Computed values

YSeS (Pmmm, #47), 1/1 superlattice by PBEsol => reflectance at 589 nm 26.27 %, refractive index at a wavelength of 589 nm 3.061, optical constant k at λ = 589 nm 0.342, refractive index at a wavelength of 193 nm 1.997, optical constant k at λ = 193 nm 2.128
NiMnSeS (Pmm2, #25), 3/3 superlattice by rev-vdW-DF2 => reflectance at 589 nm 41.05 %, refractive index at a wavelength of 589 nm 2.871, optical constant k at λ = 589 nm 2.120, refractive index at a wavelength of 193 nm 1.542, optical constant k at λ = 193 nm 1.414
Hg3Cd3S4Se2 (P1, #1), 2/2 superlattice by PBEsol => reflectance at 589 nm 26.98 %, refractive index at a wavelength of 589 nm 3.019, optical constant k at λ = 589 nm 0.622, refractive index at a wavelength of 193 nm 2.054, optical constant k at λ = 193 nm 1.431
NiAs-type SnIr by SOGGA => reflectance at 589 nm 59.25 %, refractive index at a wavelength of 589 nm 2.123, optical constant k at λ = 589 nm 3.330, refractive index at a wavelength of 193 nm 1.544, optical constant k at λ = 193 nm 2.441
Sr2SiGeO6 (P4/mmm), 1 + 1 superlattice by SCAN => reflectance at 589 nm 11.64 %, refractive index at a wavelength of 589 nm 2.036, optical constant k at λ = 589 nm 0.000, refractive index at a wavelength of 193 nm 2.120, optical constant k at λ = 193 nm 0.107
Sc2AlGaN4 (Pm), 2 + 2 superlattice by HSE06+BSE => reflectance at 589 nm 18.49 %, refractive index at a wavelength of 589 nm 2.509
CdSnSe (cadmium tin selenide) (Cmme, #67) by PBEsol => reflectance at 589 nm 67.85 %, refractive index at a wavelength of 589 nm 3.861, optical constant k at λ = 589 nm 4.941, refractive index at a wavelength of 193 nm 0.731, optical constant k at λ = 193 nm 1.579
CeZrS4 (P4/mmm), 1 + 1 superlattice by LDA => reflectance at 589 nm 38.47 %, refractive index at a wavelength of 589 nm 2.978, optical constant k at λ = 589 nm 1.880, refractive index at a wavelength of 193 nm 1.793, optical constant k at λ = 193 nm 2.023